First-principles data

DFT-r2SCAN predicts that Ni₅H₄ (space group R3̄m) has a density of 8.19 g/cm³, an energy above competing phases of 21 meV/atom, a cohesive energy of 3.61 eV/atom and a states at Fermi level of 0.49 per eV per atom.